| Crystal | Symmetry | System | expt. | Method | Remark | Result |
|---|---|---|---|---|---|---|
| Ge$_{2}$N$_{4}$Si | Imma | -2.25% isotropic strain within the (001) plane | - | r²SCAN | - | lowest Γ-point phonon frequency excluding acoustic modes (imaginary reported as negative) 173.9 cm-1; Tr(κ$_{L}$)/3 at 300 K 69.33 W m⁻¹ K⁻¹; mean phonon thermal conductivity κ$_{ph}$ at 300 K, excluding phonon-isotope scattering 75.06 W m⁻¹ K⁻¹ |
| HgMg3Te4 | Amm2 | +2% uniaxial strain along [001], other dimensions held | - | HSE | - | computed direct gap E$_{g}$,dir 1.643 eV |
| cesium copper silicide CsCuSi$_{2}$ | P4$_{2}$/mmc | - | - | GGA-PBEsol | without LO-TO splitting | top zone-centre optical mode 696 cm-1 |
| wurtzite MgSe | P63mc | - | MgSe (zinc blende, F-43m): band gap 4.05 eV (300 K) | evGW0@PBEsol | - | computed direct gap E$_{g}$,dir 4.276 eV |
| barium niobium oxide BaNbO$_{3}$ | Cmmm | keeping the SrNbO$_{3}$ lattice | - | r²SCAN | - | mean NN distance 2.181 Å; ⟨d$_{NN}$⟩ (Ba site, 12-fold coordination) 2.850 Å |
| Ge$_{2}$SnTe$_{2}$Ti | P4mm | +2.4% uniaxial deformation along [001], cell otherwise fixed | - | TM | - | DOS near E$_{F}$ (about ±0.2 eV) 0.428 states/eV per atom; strain energy 3.294 meV/atom; axial stress under uniaxial loading (tensile positive) 2.222 GPa |
| AlAsCdS | R3m | - | - | LDA | - | C$_{13}$ 45.60 GPa; C$_{33}$ 131.9 GPa; C$_{44}$ 25.54 GPa; ν (Hill average) 0.319; polycrystalline longitudinal elastic wave velocity v$_{l}$ 4.998 km/s; transverse sound velocity v$_{t}$ of the polycrystalline aggregate 2.579 km/s |
| Lu-Ag-Ga compound Lu$_{3}$AgGa$_{2}$ | P4/mmm | - | - | rev-vdW-DF2 | - | computed electronic band gap 0.00 eV |